With PBE, we obtain for orthorhombic PdIrCo6 [Pmm2, no. 25] (remark: doubtful: it includes the strain energy of another functional's geometry) an IrCo3–PdCo3 mixing energy (P-6m2 endmembers as reference) of 18.93 meV/atom.